Computed values

formula; symmetry; case; functional; remark; result
the aqueous cleavage of the Si-N bond of SiF3-NHBH2 (a cluster model of SiBN) by HF2⁻; -; 3 further explicit waters, etchant at 1 mol/L, associative path; LC-ωPBE-D3(BJ)/SMD//B3LYP-D4; "this method missed its lab check; the change with temperature is unreliable; ωB97M-V's Si-N barriers are far below those from measured etch rates"; log10 of the Eyring rate constant per bond (s⁻¹) at 80 °C and 1 M etchant 6.1
4H-SiC; -; antisite Si on the C sublattice adjacent to interstitial H, k-type C site, M = 0 μB (q = +1), M = 1 μB (q = 0), metastable structure at q = 0; DFT-r2SCAN; "one charge is never the lowest (negative U); this method missed its lab check"; "(+/0) level relative to the valence band maximum 1.82 eV; (+/0) level's depth below the conduction band minimum 0.79 eV"
a-SiO₂ (4.1 Si-CH₃/nm²); -; "O atom (in C12H28HfO4; bonded to C and Hf, and to Si of the surface) of reacted Hf(OiPr)4 (split into C9H21HfO3 (on O) and C3H7O (on Si)), areal coverage of 0.34 per square nanometer"; r2SCAN ΔSCF on r2SCAN+rVV10 geometries; "not checked against measurements; one small patch, and a learned potential made the glass; other products may be lower"; "core-level O 1s binding-energy shift (relative to O bonded to C and Hf in gaseous Hf(OiPr)4) 1.20 eV; initial-state part of the O 1s shift (relative to O bonded to C and Hf in gaseous Hf(OiPr)4) 1.56 eV; final-state (screening) part of the O 1s shift (relative to O bonded to C and Hf in gaseous Hf(OiPr)4) -0.36 eV"
NiSi; Pnma; randomly placed Mo atoms on Ni sites, 6.2 per 100 lattice sites, or 12% of the Ni sites; DFT-PBEsol; a cell changed shape, which a film might not allow; "minimum Mo–Mo nearest-neighbor distance 2.51 angstrom; minimum interatomic distance r_min for Mo-Ni pairs 2.61 angstrom; minimum interatomic distance r_min for Mo-Si pairs 2.35 angstrom; minimum Ni–Ni nearest-neighbor distance 2.50 angstrom; minimum interatomic distance r_min for Ni-Si pairs 2.20 angstrom; minimum Si–Si nearest-neighbor distance 2.41 angstrom"